{"compound": "Fe2Pd3CuAl6", "space_group": "P4/mmm", "method": "r²SCAN", "calculated bandgap energy [eV]": 0.00}
{"compound": "Mg2Mn3Ga", "space_group": "R-3m", "method": "r²SCAN", "calculated bandgap energy [eV]": 0.00}
{"compound": "Fe2TiO4", "space_group": "C2/m", "experiment": "Fe2TiO4 (Fd-3m): band gap = 2.12 eV", "method": "r2SCAN+U", "calculated bandgap energy [eV]": 2.01}
{"compound": "Ba2Mn2Be2As2Te3", "space_group": "I-4m2", "method": "HSE", "calculated bandgap energy [eV]": 1.25}